According to DFT-PBEsol, a neutral tantalum-on-manganese antisite defect (Ta_Mn) in Ir2MnTa (space group P4/mmm) (32-atom cell) has an average outward displacement of the defect's nearest neighbors of 0.060 Å and a largest host-atom relaxation distance of 0.154 Å. At the SOGGA level, ordered Sr2Mg0.5Zn0.5Sb2 (space group Cm) shows an orientationally averaged effective hole mass (harmonic average) of 0.317 mₑ and a mixing enthalpy with respect to Cmc21 Sr2MgSb2 and Cmc21 Sr2ZnSb2 of 4.073 meV atom⁻¹. At the DFT (LDA) level, a film with its surfaces parallel to the (11-20) planes of AlAuTi (about 9 Å thick, with Cd for the outermost Al) shows a work function φ of 4.99 eV. At the hybrid DFT (HSE06) level, InPbCsCl6 (space group P312) shows a unit-cell parameter a of 7.216 Å and a length of lattice vector c of 7.543 Å. At the DFT-PBEsol level, Ge substituting for Cu in infinite-layer SrCuO2 (space group P4/mmm) (1 in 8) (remark: doubtful) shows a substitution energy of -1.58 eV. At the LMBJ level, As substituting for Se (site 3 of 3) in Mg3Zn5S5Se3 (space group Pm) (1 in 6) (remark: doubtful: the moment doesn't fit the electron count, so bands are partly filled on this k-mesh) shows a net spin magnetic moment per cell of 0.778 μ_B and a maximum atom-resolved spin moment of 0.259 μ_B. According to HISS, the (11-20) facet of LaCa2N2 (space group R-3m) (7.4 Å film) (remark: doubtful: it includes the strain energy of another functional's geometry) has a surface energy per unit area of 0.89 J m⁻². At the hybrid DFT (HSE06) level, the (100) facet of AgPdF4 (space group C2/m) (7.1 Å film) (remark: doubtful) shows a work function φ of 7.07 eV. At the HISS level, the (100) surface of YPt3As (space group I4mm) (4.0 Å film) (remark: doubtful: it includes the strain energy of another functional's geometry) shows a surface energy per unit area of 1.35 J m⁻². At the DFT-PBEsol level, Sn2AuCo3 (space group P-3m1) shows a softest optical mode frequency at q = 0 (negative if unstable) of 102.3 1/cm. According to r2SCAN+SOC, a neutral barium vacancy defect (v_Ba) (next to 4 Au and 3 Cu) in CuAuBa2 (space group Pmc21) (32-atom cell, from the pure elements) (remark: doubtful: it includes the strain energy of another functional's geometry) has an energy of formation of 1.71 eV. At the r2SCANh+SOC level, TlScSe2 (space group R-3m) shows a volume per atom of 26.0 Å³ per atom. At the DFT (r2SCAN) level, the (110) facet of InAgLa4 (space group P4/mmm) (8.3 Å film) shows a surface energy per unit area of 0.72 J m⁻². At the PET-OMAD-S (machine-learned potential) level, a zirconium substitutional on tantalum (Zr_Ta) (site 2 of 2) in Ta3BaK2O9 (space group P-3m1) (1 in 6) shows a substitution energy of -1.90 eV. According to HSE03, the (11-20) surface of Mn3Co3Si2 (space group R3m) (7.9 Å film) (remark: doubtful: it includes the strain energy of another functional's geometry) has a surface energy per unit area of 1.70 J m⁻². According to vdW-DF3-opt1, the (10-10) surface of Sc3CoAl3Sn2 (space group P-62m) (18.0 Å film) has a work function φ of 4.04 eV. At the PBE0 level, the neutral chlorine self-interstitial (Cl_i) in CsClF2 (space group C2/m) (32-atom cell) shows a calculated occupied-unoccupied gap of 3.266 eV, a net spin magnetic moment per cell of 1 μ_B and a maximum atom-resolved spin moment of 0.580 μ_B. According to DFT (r2SCAN), BiFe2Sb3F16 (space group Cm) has a maximum atom-resolved spin moment of 3.579 μ_B and a mixing enthalpy with respect to C2/m FeBi2F8 and C2/m FeSb2F8 of 9.330 meV atom⁻¹. According to DFT (r2SCAN), the (110) facet of GaFeMnV (space group F-43m) (6.0 Å film) (remark: doubtful) has a surface energy per unit area of 1.72 J m⁻². According to DFT (LDA), a germanium substitutional on bismuth (Ge_Bi) in Sc2SbBi (space group Pbcm) (1 in 8) has a DOS near E_F (about ±0.4 eV) of 0.283 states/eV per atom. According to r2SCAN-L, Ga3CuBa (space group I4mm) (remark: doubtful: it includes the strain energy of another functional's geometry) has a formation enthalpy of -0.39 eV atom⁻¹. At the DFT-PBEsol level, a neutral W vacancy (next to 8 W) in TiTa2W5 (space group I4/mmm) (32-atom cell, from the pure elements) shows an energy of formation of 5.09 eV. At the hybrid DFT (HSE06) level, Sc6HfTi3N8 (space group Cm) shows a formation enthalpy of -1.75 eV atom⁻¹. At the DFT-PBEsol level, Lu3TeSe2H3 (space group R32) shows a formation enthalpy of -1.29 eV atom⁻¹.